Relaxed structures from a DFT study of Sb on As's site at the As core of the 90° Shockley partial in GaAs (F-43m)

They can include metastable forms and reference structures, such as a clean host or a free molecule. Learned potentials proposed many of the starting structures, and made any amorphous part.

The defect in the dipole's cell (As287Ga288Sb, charge -2), relaxed in r2SCAN:
576
Lattice="19.6274 -19.6999 0.0151 21.968 19.6999 -0.0305 0 0 16.0337" pbc="T T T"
Ga 22.719 -15.995 0.011
As 22.621 -13.539 0.01
Ga 17.995 -12.713 0.011
Ga 24.902 -12.677 0.004
As 10.974 -10.262 0.017
As 17.965 -10.253 0.01
As 24.873 -10.237 0.006
Ga 20.284 -9.436 0.01
As 20.316 -6.981 0.014
As 27.188 -6.997 0.008
Ga 22.632 -6.154 0.012
Ga 29.488 -6.208 0.021
Ga 8.594 -6.115 0.015
Ga 15.698 -6.143 0.004
As 29.516 -3.774 0.014
As 8.502 -3.658 0.016
As 15.824 -3.687 0.001
As 22.741 -3.702 0.019
Ga 3.814 -2.864 0.011
Ga 18.185 -2.874 0.009
Ga 25.055 -2.863 0.006
As 18.519 -0.43 0.009
As 25.312 -0.421 0.031
Ga 1.124 0.417 0.021
Ga 20.84 0.416 -0.001
As 28.126 2.815 0.008
As 35.435 2.82 -0.007
As 21.14 2.865 0.008
As 14.357 2.999 -0.004
Ga 30.536 3.563 0.049
Ga 16.642 3.745 0.006
Ga 23.477 3.696 0.008
Ga 37.742 3.706 -0.018
As 30.589 6.073 0.01
As 16.712 6.179 0.006
As 23.583 6.156 0.005
Ga 32.922 6.941 -0.011
Ga 19.006 6.987 0.001
Ga 25.914 6.974 0.008
As 12.132 9.416 -0.015
As 19.025 9.433 -0.002
As 25.946 9.438 -0.002
Ga 14.432 10.205 0.018
Ga 21.322 10.262 -0.008
Ga 28.272 10.261 0.004
As 14.407 12.64 0.045
As 21.284 12.716 -0.017
As 28.246 12.726 -0.011
Ga 16.688 13.468 -0.021
Ga 23.585 13.543 -0.017
As 23.479 15.998 -0.028
Ga 31.831 -3.125 0.129
As 3.462 -0.413 0.079
Ga 7.909 0.401 0.059
Ga 13.881 0.618 0.276
Sb 32.323 -0.587 0.567
Ga 11.639 0.612 1.308
As 34.762 -0.602 1.749
Ga 12.175 -6.051 1.944
As 12.237 -3.568 1.855
As 10.966 2.933 1.9
Ga 8.703 7.016 1.95
As 16.981 -16.818 2.004
Ga 19.282 -15.985 2.013
As 19.169 -13.532 2.012
As 26.045 -13.503 1.992
Ga 14.459 -12.752 2.012
Ga 21.473 -12.713 2.012
As 14.459 -10.267 2.008
As 21.437 -10.259 2.012
As 28.306 -10.255 1.993
Ga 30.617 -9.503 2.004
Ga 9.813 -9.392 2.024
Ga 16.794 -9.438 2.016
Ga 23.739 -9.428 2.013
As 30.607 -7.081 2.008
As 16.832 -6.97 2.024
As 23.765 -6.979 2.015
As 9.826 -6.898 2.014
Ga 19.169 -6.157 2.021
Ga 26.072 -6.162 2.009
As 5.028 -3.667 2.023
As 19.289 -3.699 2.031
As 26.156 -3.71 2.01
Ga 35.113 -3.019 1.984
Ga 21.625 -2.864 2.022
Ga 28.463 -2.903 2.017
Ga 14.68 -2.811 1.986
As 21.885 -0.413 2.039
As 28.655 -0.439 1.97
Ga 17.492 0.404 2.042
Ga 24.214 0.43 2.014
Ga 39.307 0.43 1.971
As 4.237 2.874 2
As 17.715 2.86 2.011
As 24.616 2.872 2.019
Ga 34.132 3.556 1.998
Ga 20.02 3.691 2.015
Ga 26.998 3.673 2.015
Ga 6.491 3.757 1.963
Ga 13.21 3.82 1.974
As 20.129 6.148 2.007
As 27.077 6.145 2.015
As 34.089 6.065 1.988
As 13.27 6.238 2.004
Ga 29.431 6.934 2.022
Ga 15.577 6.978 2.01
Ga 22.439 6.982 2.008
As 15.585 9.411 2.016
As 22.474 9.442 2
As 29.46 9.428 2.005
Ga 17.873 10.237 2.003
Ga 24.787 10.272 2
As 17.837 12.683 1.993
As 24.763 12.733 1.991
Ga 20.12 13.521 1.988
Ga 27.08 13.572 1.996
As 20.016 15.973 1.973
Ga 22.292 16.815 1.975
As 21.987 19.273 1.985
Ga 32.898 -6.307 2.098
Ga 7.347 -2.789 2.063
As 15.201 -0.402 2.067
Ga 4.656 0.426 2.067
As 31.665 2.787 2.124
As 32.863 -3.884 2.181
As 7.038 -0.335 2.205
Ga 30.894 0.433 2.465
As 11.751 -0.361 3.637
Ga 35.743 0.405 3.845
Ga 11.189 -2.749 3.916
As 38.119 -0.429 3.912
Ga 9.856 3.805 3.929
As 9.845 6.235 3.946
As 20.439 -16.823 4.016
Ga 22.73 -15.993 4.022
As 15.673 -13.544 4.011
As 22.618 -13.542 4.017
Ga 17.994 -12.719 4.014
Ga 24.909 -12.718 4.011
As 10.977 -10.262 4.023
As 17.968 -10.26 4.015
As 24.864 -10.273 4.014
Ga 27.16 -9.472 4.003
Ga 13.299 -9.39 4.004
Ga 20.287 -9.441 4.016
As 20.323 -6.985 4.019
As 27.155 -7.041 4.012
As 13.318 -6.9 3.985
Ga 29.466 -6.327 4.01
Ga 22.637 -6.153 4.018
Ga 15.675 -6.112 4.027
Ga 8.672 -6 4.025
As 29.443 -3.916 4.001
As 36.244 -3.773 4.005
As 22.75 -3.7 4.021
As 15.768 -3.646 4.04
As 8.7 -3.492 4.031
Ga 3.789 -2.875 4.015
Ga 18.15 -2.855 4.035
Ga 25.066 -2.875 4.015
As 3.455 -0.42 4.019
As 25.298 -0.42 4.024
Ga 1.139 0.422 3.998
Ga 27.606 0.386 3.97
As 28.13 2.824 4.045
As 35.417 2.849 3.979
As 14.282 2.868 3.963
As 21.143 2.869 4.024
As 7.572 3.001 3.993
Ga 16.581 3.673 4.009
Ga 23.478 3.706 4.019
Ga 37.747 3.696 3.969
As 16.684 6.126 4.01
As 23.592 6.168 4.014
Ga 32.932 6.941 4.002
Ga 12.137 7.018 4.007
Ga 18.983 6.955 4.01
Ga 25.923 6.994 4.012
As 12.13 9.442 4.011
As 19.015 9.407 4.002
As 25.967 9.464 4.004
Ga 14.444 10.184 4.029
Ga 21.312 10.246 4.004
Ga 28.3 10.303 4.001
As 21.277 12.702 3.993
As 28.306 12.788 3.994
Ga 16.693 13.479 4.004
Ga 23.575 13.532 3.993
As 23.464 15.986 3.981
Ga 18.858 16.815 3.967
As 18.482 -0.411 4.104
Ga 14.049 0.394 4.055
Ga 20.818 0.42 4.069
Ga 30.549 3.629 4.121
As 30.583 6.114 4.065
As 14.432 12.607 4.056
Ga 31.662 -3.051 4.177
Ga 8.074 0.613 4.292
As 31.111 -0.647 4.716
Ga 10.31 0.603 5.332
As 28.849 -0.617 5.82
As 34.807 -0.472 5.878
Ga 39.264 0.417 5.93
As 10.938 2.926 5.911
As 16.958 -16.826 6.009
Ga 19.268 -15.997 6.018
As 19.159 -13.54 6.022
As 26.044 -13.5 6.03
Ga 14.503 -12.705 6.016
Ga 21.467 -12.721 6.023
As 21.431 -10.265 6.023
As 28.309 -10.255 6.007
As 14.482 -10.235 6.005
Ga 30.613 -9.477 6.031
Ga 9.814 -9.392 6.027
Ga 16.813 -9.425 6.018
Ga 23.733 -9.438 6.017
As 30.604 -7.05 6.037
As 16.852 -6.965 6.016
As 23.756 -6.99 6.023
As 9.825 -6.899 6.027
Ga 19.186 -6.153 6.023
Ga 26.063 -6.194 6.022
Ga 12.172 -6.052 6.01
As 26.126 -3.751 6.028
As 5.003 -3.698 6.011
As 19.313 -3.699 6.024
As 12.224 -3.565 6.009
Ga 28.43 -3.023 6.001
Ga 21.651 -2.865 6.031
Ga 35.08 -2.937 5.982
Ga 7.307 -2.809 6.014
As 21.963 -0.417 6.048
Ga 24.283 0.434 6.048
As 4.234 2.88 6.015
As 17.691 2.859 6.024
As 24.612 2.882 6.03
Ga 13.23 3.714 5.977
Ga 20.01 3.684 6.024
Ga 26.974 3.695 6.023
Ga 34.23 3.679 6.02
Ga 6.497 3.761 6.022
As 20.122 6.144 6.018
As 34.151 6.148 6.002
As 13.256 6.163 5.997
As 27.072 6.162 6.022
Ga 15.559 6.944 6.015
Ga 8.709 7.009 5.968
Ga 22.434 6.975 6.016
Ga 29.413 6.986 6.041
As 15.584 9.38 6.023
As 22.47 9.433 6.009
As 29.451 9.462 6.018
Ga 17.872 10.217 6.006
Ga 24.784 10.259 6.008
As 17.846 12.662 5.996
As 24.753 12.718 5.997
Ga 20.121 13.526 5.993
Ga 27.067 13.548 5.992
As 20.018 15.983 5.974
Ga 22.295 16.826 5.983
As 21.99 19.286 5.968
Ga 32.904 -6.294 6.059
As 32.871 -3.864 6.103
Ga 14.634 -2.782 6.067
As 6.755 -0.399 6.096
Ga 4.478 0.417 6.056
Ga 17.304 0.416 6.099
As 31.903 2.82 6.108
As 14.913 -0.332 6.212
Ga 32.551 0.42 6.346
As 10.199 -0.385 7.64
Ga 10.812 -2.773 7.916
Ga 35.91 0.363 7.887
Ga 9.87 3.776 7.931
As 20.431 -16.824 8.025
Ga 22.72 -15.993 8.028
As 15.677 -13.535 8.024
As 22.623 -13.536 8.027
Ga 17.996 -12.711 8.028
Ga 24.905 -12.673 8.021
As 10.979 -10.25 8.034
As 17.969 -10.25 8.028
As 24.879 -10.231 8.023
Ga 13.312 -9.415 8.014
Ga 20.289 -9.432 8.029
Ga 27.184 -9.426 8.012
As 20.327 -6.974 8.032
As 27.204 -6.982 8.027
As 13.353 -6.941 7.992
Ga 29.512 -6.194 8.042
Ga 8.594 -6.113 8.033
Ga 15.702 -6.139 8.023
Ga 22.646 -6.147 8.033
As 36.24 -3.793 7.968
As 8.502 -3.657 8.034
As 15.829 -3.684 8.021
As 22.771 -3.689 8.038
As 29.561 -3.744 8.04
Ga 3.814 -2.864 8.028
Ga 18.191 -2.869 8.033
Ga 25.099 -2.862 8.042
As 18.53 -0.426 8.037
As 25.495 -0.418 7.98
As 38.227 -0.437 7.958
Ga 1.121 0.417 8.036
Ga 20.857 0.416 8.04
Ga 27.892 0.407 7.989
As 35.44 2.814 8.005
As 7.627 2.882 8.002
As 21.141 2.867 8.031
As 28.184 2.856 7.999
As 14.355 3 8.015
Ga 16.639 3.746 8.027
Ga 23.477 3.7 8.037
Ga 37.746 3.702 7.997
As 30.597 6.115 8.027
As 9.839 6.209 7.968
As 16.711 6.179 8.025
As 23.583 6.159 8.026
Ga 12.136 6.987 7.998
Ga 19.004 6.989 8.021
Ga 25.914 6.972 8.031
Ga 32.936 6.957 8.008
As 12.131 9.417 8.01
As 19.025 9.435 8.017
As 25.946 9.437 8.018
Ga 14.438 10.184 8.021
Ga 21.322 10.264 8.011
Ga 28.269 10.268 8.024
As 14.418 12.611 8.037
As 21.284 12.718 8.001
As 28.245 12.731 8.008
Ga 16.69 13.466 7.989
Ga 23.585 13.545 8.001
As 23.479 15.999 7.99
Ga 18.857 16.799 7.977
As 3.46 -0.412 8.095
Ga 7.911 0.401 8.076
Ga 30.589 3.626 8.066
Ga 31.878 -3.025 8.158
Ga 13.876 0.62 8.298
As 32.438 -0.635 8.564
Ga 11.636 0.613 9.328
As 34.702 -0.619 9.765
As 12.237 -3.566 9.872
As 10.964 2.934 9.918
As 16.98 -16.82 10.021
Ga 19.281 -15.985 10.029
As 19.17 -13.531 10.029
As 26.045 -13.5 10.01
Ga 14.468 -12.744 10.029
Ga 21.475 -12.709 10.029
As 14.467 -10.259 10.025
As 21.444 -10.254 10.029
As 28.304 -10.25 10.013
Ga 30.611 -9.488 10.027
Ga 9.815 -9.388 10.043
Ga 16.801 -9.431 10.034
Ga 23.746 -9.42 10.031
As 30.6 -7.064 10.042
As 16.842 -6.963 10.041
As 23.781 -6.969 10.034
As 9.827 -6.895 10.032
Ga 19.181 -6.15 10.038
Ga 26.088 -6.146 10.033
Ga 12.176 -6.048 9.961
As 5.027 -3.667 10.041
As 19.311 -3.691 10.047
As 26.201 -3.694 10.043
Ga 35.123 -3.028 9.987
Ga 21.654 -2.856 10.043
Ga 14.68 -2.809 10.003
As 21.99 -0.41 10.036
As 28.832 -0.438 10.044
Ga 24.368 0.414 10.023
Ga 39.288 0.425 9.975
As 4.237 2.875 10.017
As 17.714 2.864 10.03
As 24.646 2.868 10.027
Ga 34.149 3.572 10.006
Ga 20.019 3.695 10.035
Ga 27.027 3.653 10.048
Ga 6.49 3.759 9.98
Ga 13.208 3.821 9.992
As 27.091 6.132 10.026
As 34.104 6.078 10.003
As 13.269 6.239 10.022
As 20.128 6.152 10.026
Ga 29.436 6.947 10.046
Ga 8.702 7.021 9.968
Ga 15.576 6.979 10.028
Ga 22.438 6.984 10.029
As 15.584 9.41 10.031
As 22.473 9.443 10.019
As 29.461 9.437 10.023
Ga 17.87 10.24 10.019
Ga 24.787 10.272 10.019
As 17.833 12.687 10.009
As 24.762 12.733 10.01
Ga 20.117 13.523 10.003
Ga 27.079 13.572 10.016
As 20.01 15.975 9.986
Ga 22.287 16.816 9.989
As 21.974 19.274 9.994
Ga 32.907 -6.344 10.074
As 32.905 -3.941 10.136
Ga 28.522 -2.891 10.065
Ga 7.346 -2.789 10.081
As 15.2 -0.4 10.084
Ga 4.656 0.427 10.082
Ga 17.489 0.408 10.061
As 31.714 2.802 10.097
As 7.038 -0.335 10.222
Ga 31.152 0.402 10.31
As 11.748 -0.361 11.655
Ga 11.188 -2.749 11.933
As 38.123 -0.431 11.926
Ga 35.738 0.393 11.864
Ga 9.854 3.807 11.946
As 20.438 -16.822 12.032
Ga 22.729 -15.99 12.039
As 15.674 -13.546 12.028
As 22.621 -13.538 12.034
Ga 17.995 -12.719 12.031
Ga 24.911 -12.708 12.029
As 10.981 -10.26 12.039
As 17.972 -10.258 12.032
As 24.873 -10.261 12.032
Ga 13.302 -9.387 12.02
Ga 20.291 -9.437 12.033
Ga 27.168 -9.447 12.023
As 20.333 -6.98 12.035
As 27.174 -7.013 12.038
As 13.321 -6.897 12.001
Ga 29.472 -6.238 12.042
Ga 15.678 -6.109 12.042
Ga 22.649 -6.143 12.037
Ga 8.672 -6.001 12.043
As 36.24 -3.768 12.025
As 22.78 -3.691 12.039
As 8.699 -3.493 12.048
Ga 3.785 -2.875 12.032
Ga 18.157 -2.852 12.044
As 3.451 -0.419 12.032
As 25.433 -0.415 12.05
Ga 1.135 0.423 12.007
As 35.41 2.844 11.995
As 14.281 2.869 11.979
As 21.154 2.867 12.032
As 7.571 3.002 12.01
Ga 16.578 3.679 12.026
Ga 23.494 3.694 12.033
Ga 37.74 3.69 11.987
As 16.682 6.133 12.031
As 9.845 6.237 11.963
As 23.598 6.16 12.025
Ga 32.937 6.944 12.016
Ga 12.136 7.022 12.023
Ga 18.981 6.959 12.027
Ga 25.93 6.984 12.025
As 12.129 9.447 12.028
As 19.011 9.412 12.02
As 25.97 9.457 12.017
Ga 14.443 10.188 12.044
Ga 21.309 10.249 12.021
Ga 28.301 10.3 12.022
As 21.272 12.705 12.01
As 28.306 12.786 12.012
Ga 16.686 13.485 12.018
Ga 23.572 13.533 12.009
As 23.459 15.987 11.997
Ga 18.855 16.816 11.983
As 29.519 -3.823 12.068
As 15.773 -3.644 12.053
Ga 31.805 -3.031 12.113
Ga 25.104 -2.856 12.053
As 18.508 -0.409 12.102
Ga 14.046 0.395 12.07
Ga 20.856 0.415 12.053
As 28.164 2.818 12.07
Ga 30.566 3.614 12.11
As 30.596 6.104 12.067
As 14.427 12.608 12.062
Ga 27.809 0.343 12.152
Ga 8.073 0.614 12.309
As 31.514 -0.682 12.378
Ga 10.308 0.604 13.349
As 34.885 -0.467 13.942
Ga 39.277 0.417 13.942
As 10.939 2.927 13.927
As 16.955 -16.827 14.028
Ga 19.265 -15.997 14.035
As 19.16 -13.539 14.039
As 26.044 -13.498 14.046
Ga 14.501 -12.706 14.031
Ga 21.468 -12.718 14.039
As 21.435 -10.261 14.04
As 28.309 -10.252 14.023
As 14.482 -10.236 14.021
Ga 30.609 -9.465 14.045
Ga 9.814 -9.396 14.043
Ga 16.812 -9.425 14.034
Ga 23.737 -9.426 14.033
As 16.851 -6.966 14.031
As 23.768 -6.977 14.043
As 9.826 -6.902 14.044
Ga 19.185 -6.154 14.036
Ga 26.074 -6.154 14.041
Ga 12.171 -6.053 14.025
As 5.001 -3.698 14.027
As 19.311 -3.7 14.034
As 12.225 -3.566 14.025
Ga 21.65 -2.867 14.037
Ga 35.086 -2.933 14.017
Ga 7.306 -2.81 14.03
Ga 28.466 -2.82 14.04
As 21.963 -0.42 14.043
Ga 24.287 0.42 14.033
As 4.233 2.88 14.031
As 17.693 2.859 14.035
As 24.625 2.872 14.041
Ga 13.23 3.715 13.993
Ga 20.014 3.681 14.031
Ga 26.993 3.692 14.047
Ga 34.218 3.679 14.034
Ga 6.496 3.762 14.038
As 20.124 6.142 14.03
As 34.151 6.148 14.019
As 13.256 6.164 14.011
As 27.075 6.159 14.037
Ga 8.708 7.011 13.984
Ga 15.556 6.956 14.036
Ga 22.438 6.97 14.028
As 15.577 9.395 14.048
As 22.47 9.431 14.022
As 29.455 9.447 14.033
Ga 17.869 10.222 14.024
Ga 24.785 10.256 14.021
As 17.839 12.667 14.014
As 24.752 12.716 14.011
Ga 20.116 13.528 14.011
Ga 27.066 13.547 14.009
As 20.012 15.985 13.995
Ga 22.292 16.826 14
As 22 19.287 13.983
As 30.601 -7.04 14.051
Ga 32.907 -6.296 14.075
As 32.884 -3.881 14.11
As 26.181 -3.712 14.057
Ga 14.635 -2.782 14.079
As 29.013 -0.463 14.103
As 6.753 -0.4 14.112
Ga 4.475 0.417 14.07
Ga 17.313 0.415 14.098
Ga 32.603 0.45 14.147
As 31.891 2.826 14.099
Ga 29.42 6.965 14.053
As 14.919 -0.333 14.221
As 10.199 -0.386 15.656
Ga 10.813 -2.774 15.931
Ga 27.658 0.355 15.915
Ga 35.981 0.389 15.916
Ga 9.871 3.776 15.947
As 20.43 -16.825 16.042
As 15.675 -13.534 16.041
Ga 13.306 -9.422 16.03
Ga 27.175 -9.436 16.027
As 13.349 -6.947 16.008
As 36.238 -3.793 16.003
As 38.273 -0.436 15.985
As 7.628 2.882 16.018
As 9.84 6.209 15.982
Ga 12.138 6.987 16.012
Ga 18.858 16.798 16.004
